compound & space group & system & theory & remark & result \\
\hline
Ti$_2$SnC MAX phase & P6$_3$/mmc, no. 194 & - & r2SCAN+SOC + Boltzmann transport & the same calculation in r2SCAN missed its lab check & electrical resistivity due to phonon scattering at 673 K, current along a 29.1 μΩ-cm; ρ$_{ph}$ along the c axis at 673 K 77.4 μΩ-cm; orientationally averaged phonon-limited resistivity at 673 K 36.8 μΩ-cm \\
TiPt$_8$ & I4/mmm, no. 139 & - & r2SCAN + Boltzmann transport & this method missed its lab check & electrical resistivity due to phonon scattering at 673 K, current along a 27.9 μΩ-cm; ρ$_{ph}$ along the c axis at 673 K 24.9 μΩ-cm; orientationally averaged phonon-limited resistivity at 673 K 26.8 μΩ-cm \\
B27-TiB & - & - & PBEsol + Boltzmann transport & the same calculation in r2SCAN missed its lab check & electrical resistivity due to phonon scattering at 673 K, current along a 65.6 μΩ-cm; b-axis phonon-limited resistivity at 673 K 25.4 μΩ-cm; ρ$_{ph}$ along the c axis at 673 K 57.8 μΩ-cm; orientationally averaged phonon-limited resistivity at 673 K 41.7 μΩ-cm \\
CaRh$_2$Ge$_2$ & I4/mmm, no. 139 & - & r2SCAN + Boltzmann transport & this method missed its lab check & electrical resistivity due to phonon scattering at 673 K, current along a 39.8 μΩ-cm; ρ$_{ph}$ along the c axis at 673 K 21.2 μΩ-cm; orientationally averaged phonon-limited resistivity at 673 K 30.8 μΩ-cm \\
hcp Ru & P6$_3$/mmc, no. 194 & - & r2SCAN + Boltzmann transport & - & electrical resistivity due to phonon scattering at 673 K, current along a 17.1 μΩ-cm; ρ$_{ph}$ along the c axis at 673 K 13.1 μΩ-cm; orientationally averaged phonon-limited resistivity at 673 K 15.5 μΩ-cm \\
MoPt2-type VNi$_2$ & - & - & PBEsol + Boltzmann transport & the same calculation in r2SCAN missed its lab check & electrical resistivity due to phonon scattering at 673 K, current along a 22.0 μΩ-cm; b-axis phonon-limited resistivity at 673 K 30.1 μΩ-cm; ρ$_{ph}$ along the c axis at 673 K 91.3 μΩ-cm; orientationally averaged phonon-limited resistivity at 673 K 33.5 μΩ-cm \\
Ti$_2$InC & P6$_3$/mmc, no. 194 & - & RPBE + Boltzmann transport & the same calculation in r2SCAN missed its lab check & electrical resistivity due to phonon scattering at 673 K, current along a 24.7 μΩ-cm; ρ$_{ph}$ along the c axis at 673 K 119 μΩ-cm; orientationally averaged phonon-limited resistivity at 673 K 33.5 μΩ-cm \\
Al2NiSc & Cmcm & - & r2SCAN + Boltzmann transport & this method missed its lab check & electrical resistivity due to phonon scattering at 673 K, current along a 27.3 μΩ-cm; b-axis phonon-limited resistivity at 673 K 49.5 μΩ-cm; ρ$_{ph}$ along the c axis at 673 K 58.0 μΩ-cm; orientationally averaged phonon-limited resistivity at 673 K 40.5 μΩ-cm \\
tetragonal Pt$_2$Si & - & - & RPBE + Boltzmann transport & the same calculation in r2SCAN missed its lab check & electrical resistivity due to phonon scattering at 673 K, current along a 12.5 μΩ-cm; ρ$_{ph}$ along the c axis at 673 K 8.90 μΩ-cm; orientationally averaged phonon-limited resistivity at 673 K 11.0 μΩ-cm \\
NiAs-type PtBi & P6$_3$/mmc, no. 194 & - & r2SCAN+SOC + Boltzmann transport & the same calculation in r2SCAN missed its lab check & electrical resistivity due to phonon scattering at 673 K, current along a 32.3 μΩ-cm; ρ$_{ph}$ along the c axis at 673 K 47.1 μΩ-cm; orientationally averaged phonon-limited resistivity at 673 K 36.0 μΩ-cm \\
C40 VSi$_2$ & P6$_2$22, no. 180 & - & PBEsol + Boltzmann transport & the same calculation in r2SCAN missed its lab check & electrical resistivity due to phonon scattering at 673 K, current along a 129 μΩ-cm; ρ$_{ph}$ along the c axis at 673 K 64.6 μΩ-cm; orientationally averaged phonon-limited resistivity at 673 K 96.9 μΩ-cm \\
Ta$_2$Si & I4/mcm, no. 140 & - & r2SCAN+SOC + Boltzmann transport & the same calculation in r2SCAN missed its lab check & electrical resistivity due to phonon scattering at 673 K, current along a 115 μΩ-cm; ρ$_{ph}$ along the c axis at 673 K 71.0 μΩ-cm; orientationally averaged phonon-limited resistivity at 673 K 95.1 μΩ-cm \\
SrCu$_2$Ga & R$\bar{3}$m, no. 166 & - & r2SCAN+SOC + Boltzmann transport & the same calculation in r2SCAN missed its lab check & electrical resistivity due to phonon scattering at 673 K, current along a 21.9 μΩ-cm; ρ$_{ph}$ along the c axis at 673 K 202 μΩ-cm; orientationally averaged phonon-limited resistivity at 673 K 31.2 μΩ-cm \\
LuGe$_2$ & Cmcm, no. 63 & - & r2SCAN + Boltzmann transport & this method missed its lab check & electrical resistivity due to phonon scattering at 673 K, current along a 50.8 μΩ-cm; b-axis phonon-limited resistivity at 673 K 107 μΩ-cm; ρ$_{ph}$ along the c axis at 673 K 38.3 μΩ-cm; orientationally averaged phonon-limited resistivity at 673 K 54.4 μΩ-cm \\
CaNi2P2 & I4/mmm & - & RPBE + Boltzmann transport & the same calculation in r2SCAN missed its lab check & electrical resistivity due to phonon scattering at 673 K, current along a 47.6 μΩ-cm; ρ$_{ph}$ along the c axis at 673 K 25.4 μΩ-cm; orientationally averaged phonon-limited resistivity at 673 K 36.9 μΩ-cm \\
Ca2MgPd2 & Immm & - & PBEsol + Boltzmann transport & the same calculation in r2SCAN missed its lab check & electrical resistivity due to phonon scattering at 673 K, current along a 13.1 μΩ-cm; b-axis phonon-limited resistivity at 673 K 15.5 μΩ-cm; ρ$_{ph}$ along the c axis at 673 K 19.5 μΩ-cm; orientationally averaged phonon-limited resistivity at 673 K 15.6 μΩ-cm \\
Mo$_3$B$_2$ & P4/mbm, no. 127 & - & r2SCAN+SOC + Boltzmann transport & the same calculation in r2SCAN missed its lab check & electrical resistivity due to phonon scattering at 673 K, current along a 49.3 μΩ-cm; ρ$_{ph}$ along the c axis at 673 K 73.1 μΩ-cm; orientationally averaged phonon-limited resistivity at 673 K 55.3 μΩ-cm \\
Ta$_2$N & P$\bar{3}$m1, no. 164 & - & r2SCAN + Boltzmann transport & this method missed its lab check & electrical resistivity due to phonon scattering at 673 K, current along a 56.1 μΩ-cm; ρ$_{ph}$ along the c axis at 673 K 31.7 μΩ-cm; orientationally averaged phonon-limited resistivity at 673 K 44.7 μΩ-cm \\
TaB & Cmcm & - & RPBE + Boltzmann transport & the same calculation in r2SCAN missed its lab check & electrical resistivity due to phonon scattering at 673 K, current along a 32.7 μΩ-cm; b-axis phonon-limited resistivity at 673 K 22.9 μΩ-cm; ρ$_{ph}$ along the c axis at 673 K 21.8 μΩ-cm; orientationally averaged phonon-limited resistivity at 673 K 25.0 μΩ-cm \\
hexagonal ReB$_2$ & P6$_3$/mmc, no. 194 & - & PBEsol + Boltzmann transport & the same calculation in r2SCAN missed its lab check & electrical resistivity due to phonon scattering at 673 K, current along a 32.1 μΩ-cm; ρ$_{ph}$ along the c axis at 673 K 8.34 μΩ-cm; orientationally averaged phonon-limited resistivity at 673 K 16.5 μΩ-cm \\
Ru$_2$Si & Pnma, no. 62 & - & r2SCAN + Boltzmann transport & this method missed its lab check; the mean free path is too short for Boltzmann transport to be reliable & electrical resistivity due to phonon scattering at 673 K, current along a 138 μΩ-cm; b-axis phonon-limited resistivity at 673 K 63.1 μΩ-cm; ρ$_{ph}$ along the c axis at 673 K 115 μΩ-cm; orientationally averaged phonon-limited resistivity at 673 K 94.4 μΩ-cm \\
CaCu5-type SrCu$_5$ & - & - & r2SCAN + Boltzmann transport & this method missed its lab check & electrical resistivity due to phonon scattering at 673 K, current along a 30.7 μΩ-cm; ρ$_{ph}$ along the c axis at 673 K 15.5 μΩ-cm; orientationally averaged phonon-limited resistivity at 673 K 23.1 μΩ-cm \\
SrNi$_3$Ge$_2$ & P6$_3$/mmc, no. 194 & - & r2SCAN+SOC + Boltzmann transport & the same calculation in r2SCAN missed its lab check & electrical resistivity due to phonon scattering at 673 K, current along a 21.2 μΩ-cm; ρ$_{ph}$ along the c axis at 673 K 498 μΩ-cm; orientationally averaged phonon-limited resistivity at 673 K 31.1 μΩ-cm \\
D022 TaPd3 & I4/mmm & - & r2SCAN + Boltzmann transport & this method missed its lab check & electrical resistivity due to phonon scattering at 673 K, current along a 21.2 μΩ-cm; ρ$_{ph}$ along the c axis at 673 K 29.6 μΩ-cm; orientationally averaged phonon-limited resistivity at 673 K 23.4 μΩ-cm \\
Pt$_2$Al$_3$ & P$\bar{3}$m1, no. 164 & - & r2SCAN + Boltzmann transport & this method missed its lab check & electrical resistivity due to phonon scattering at 673 K, current along a 12.4 μΩ-cm; ρ$_{ph}$ along the c axis at 673 K 22.7 μΩ-cm; orientationally averaged phonon-limited resistivity at 673 K 14.6 μΩ-cm \\
PdBi & P63/mmc & - & RPBE + Boltzmann transport & the same calculation in r2SCAN missed its lab check & electrical resistivity due to phonon scattering at 673 K, current along a 28.6 μΩ-cm; ρ$_{ph}$ along the c axis at 673 K 37.5 μΩ-cm; orientationally averaged phonon-limited resistivity at 673 K 31.1 μΩ-cm \\
D022 Al3Ta & I4/mmm & D022 structure & r2SCAN+SOC + Boltzmann transport & the same calculation in r2SCAN missed its lab check & electrical resistivity due to phonon scattering at 673 K, current along a 61.2 μΩ-cm; ρ$_{ph}$ along the c axis at 673 K 63.1 μΩ-cm; orientationally averaged phonon-limited resistivity at 673 K 61.8 μΩ-cm \\
SrNi$_2$Ge & P6$_3$/mmc, no. 194 & - & RPBE + Boltzmann transport & the same calculation in r2SCAN missed its lab check & electrical resistivity due to phonon scattering at 673 K, current along a 20.9 μΩ-cm; ρ$_{ph}$ along the c axis at 673 K 260 μΩ-cm; orientationally averaged phonon-limited resistivity at 673 K 30.2 μΩ-cm \\
θ-CuGa2 & P4/mmm & - & RPBE + Boltzmann transport & the same calculation in r2SCAN missed its lab check & electrical resistivity due to phonon scattering at 673 K, current along a 19.9 μΩ-cm; ρ$_{ph}$ along the c axis at 673 K 23.7 μΩ-cm; orientationally averaged phonon-limited resistivity at 673 K 21.0 μΩ-cm \\
Mn5Si3-type Ti$_5$Si$_3$ & - & - & RPBE + Boltzmann transport & the same calculation in r2SCAN missed its lab check & electrical resistivity due to phonon scattering at 673 K, current along a 180 μΩ-cm; ρ$_{ph}$ along the c axis at 673 K 85.3 μΩ-cm; orientationally averaged phonon-limited resistivity at 673 K 131 μΩ-cm \\
YNi$_2$Si$_2$ & I4/mmm, no. 139 & - & r2SCAN+SOC + Boltzmann transport & the same calculation in r2SCAN missed its lab check & electrical resistivity due to phonon scattering at 673 K, current along a 47.1 μΩ-cm; ρ$_{ph}$ along the c axis at 673 K 26.6 μΩ-cm; orientationally averaged phonon-limited resistivity at 673 K 37.5 μΩ-cm \\
LuPdAl & P-62m & - & r2SCAN + Boltzmann transport & this method missed its lab check; the phonons aren't converged; the lattice has imaginary phonons at 295 K in one or more functionals & electrical resistivity due to phonon scattering at 673 K, current along a 89.3 μΩ-cm; ρ$_{ph}$ along the c axis at 673 K 42.4 μΩ-cm; orientationally averaged phonon-limited resistivity at 673 K 65.3 μΩ-cm \\